First-principles data

1. YTi2Al4 (space group I4/mmm): BLYP density of states within about 0.2 eV of the Fermi level 1.047 states/eV per atom
2. Ba2CuO3 (space group Immm): HSE06 (remark: doubtful: a missing or small moment may come from starting with too little spin, or none) density of states within about 0.4 eV of the Fermi level 0.096 states/eV per atom
3. In5AlNP5 (space group Cm), V_{P}^{×} (site 3 of 5), 24-atom cell: r²SCAN+D4 calculated gap between filled and empty levels 0.000 eV
4. RuRh2Pt (space group I-4m2): r²SCAN+SOC density of states within about 0.4 eV of the Fermi level 1.190 states/eV per atom
5. Ba5Ca, (10-10) slab, about 13 Å thick ({11-20} on the underlying hexagonal axes): PBEsol lattice constant a 6.944 Å, lattice constant b 7.367 Å, mean distance to the nearest neighbour 4.097 Å, height between the outermost atoms 11.24 Å
6. Ta3Mo5 (space group Im-3m): SOGGA volume 16.0 Å³ per atom
7. Y3RhSi3 (space group P-1), Pt substituting for Rh, 1 in 4: MACE-MPA-0 (machine-learned potential) substitution energy -0.27 eV
8. KOsOBr4 (space group C2/m), 2D sheet, 1 layer: r²SCAN+rVV10 work function 6.60 eV
9. TlCrO2Cl2 (space group Pmm2), 2D sheet, 2 layers: r²SCAN+rVV10 largest spin moment on one atom 2.627 μB
10. Si2CSn (space group Fmm2), (100)-oriented surface, 12.8 Å film: r²SCAN+SOC electron affinity 4.11 eV
11. LaPtPdIn (space group R3m), (11-20) surface, 9.2 Å film: HSE12s+SOC calculated band gap 0.00 eV
12. GaVO4 (space group Cmcm), (110)-oriented surface, 4.6 Å film: vdW-DF-C09 (remark: doubtful: it includes the strain energy of another functional's geometry) surface energy 0.87 J/m²
13. BaZrWN4 (space group P2_1/m), (100)-oriented surface, 10.9 Å film: r²SCAN+SOC surface energy 0.99 J/m²
14. MgLu2TiO6 (space group P2_1/c), (010)-oriented surface, 11.1 Å film: r2SCAN electron affinity 2.86 eV
15. Y3CuGa2Al3 (space group P-62m): HSEsol calculated band gap 0.00 eV
16. Fe2Co2PtNi3 (space group Pmm2), Ni_{Co}^{×} (next to 2 Co, 4 Fe, 4 Ni and 2 Pt), 32-atom cell: r²SCAN+rVV10 density of states within about 0.4 eV of the Fermi level 0.608 states/eV per atom, spin polarisation near the Fermi level -56.70 %, net spin moment of the cell 48.45 μB, largest spin moment on one atom 3.268 μB
17. ordered HgS0.4Te0.6 (space group I-4m2), (100)-oriented surface, 4.4 Å film: rMS-RPBEl (remark: doubtful: the cells may differ in a second way, such as a distortion that only some of them made, so their differences needn't come from the stated change) electron affinity 3.96 eV
18. Fe4Pt3Ni (space group P4/mmm), (110) surface, 3.8 Å film: HSE06 (remark: doubtful: the cells may be in different spin or electronic states, so their differences needn't come from the stated change) net moment 1.92 μB per atom
19. Ta2WAl (space group P4/mmm): r2SCAN elastic constant C33 342.3 GPa, elastic constant C44 116.6 GPa, Poisson's ratio (Hill average) 0.298, longitudinal speed of sound in a polycrystal 4.888 km/s, transverse speed of sound in a polycrystal 2.622 km/s, elastic Debye temperature 340.5 K
20. MnFe2Ni (space group I4/mmm), (100) surface, 3.5 Å film: HSE06 (remark: doubtful: it includes the strain energy of another functional's geometry) surface energy 1.07 J/m²
21. VB3 (space group R-3m), (11-20)-oriented surface, 5.8 Å film: PBEsol density of states within about 0.2 eV of the Fermi level 0.329 states/eV per atom
22. InGaAl2N4 (space group C2/m): r²SCAN+D4 calculated band gap 2.77 eV
23. Sc4SbS2 (space group Cmcm): rev-vdW-DF2 density of states within about 0.4 eV of the Fermi level 0.618 states/eV per atom
24. BaAuZn2Ge (space group I4mm), In_{Au}, 1 in 5: r²SCAN+SOC density of states within about 0.4 eV of the Fermi level 0.347 states/eV per atom